Q: What does MACE-MPA-0 (machine-learned potential) give for C4 Si3 Zr1 in P3m1 (remark: without LO-TO splitting)?
A: The highest zone-center phonon is 779 cm⁻¹.